According to transition-state theory on r2SCAN+rVV10, the reaction [C4H10O3Si]H* + MoO2Cl2 → [C4H10O3Si]MoOCl2(OH)* at a full inhibitor layer of butyltrihydroxysilane (bound by Si(nBu)(OH)3 → SiC4H11O3* + ½ H2; 5.6 per nm²), less one molecule per cell, on bare TiN(100) slab (surface cell area 1.78 nm², p = 10 Pa) (remark: not checked against measurements; from a constrained structure, not a true saddle; the rate leaves out the wait in a deeper state, so may be far too fast; the top may be a constrained point on the way into the layer; with estimated vibrations) has a Arrhenius activation energy of the reaction from the adsorbed state (400 °C) of 0.73 eV, a log10 of the prefactor of the reaction from the adsorbed state in s⁻¹ (400 °C) of 14.8, a log10 of the rate constant of the reaction from the adsorbed state in s⁻¹ (400 °C) of 9.3, a log10 of the reverse rate constant in s⁻¹ (400 °C) of 2.2 and a log10 of the forward rate per site in s⁻¹, ignoring the reverse reaction (400 °C) of 2.7.

At the HSE06 level, N-decorated O vacancy near the interface of amorphous HfO₂ on amorphous InGaZn₄O₇ (2.7 Å into the a-InGaZn₄O₇ from interface 1) (remark: one site in one model; this method missed its lab check) shows an isotropic N-14 hyperfine coupling of the atom with the most spin (charge state +2) of 41.5 MHz.

According to r2SCAN, In on Ti's site in tetragonal PbTiO3 (space group P4mm) has a Bader charge of the In atom (defect charge -1) of 1.96 e.

At the RPBE + defect scattering theory level, a Si interstitial (Siᵢ) in lanthanum disilicide (space group I4₁/amd) (remark: not checked against measurements) shows a residual resistivity in the dilute limit (averaged over directions) of 21.2 μΩ cm per at.%.